Computed values

When gaseous BCl3(thf) (name: trichloro(tetrahydrofuran)boron) is calculated with G0W0@ωB97X-D3(BJ)//ωB97X-D3(BJ) (remark: not checked against measurements), the binding energy of occupied level 22, counted from the highest, with levels of like energy grouped is 26.4 eV and the binding energy of occupied level 23, counted from the highest, with levels of like energy grouped is 34.2 eV.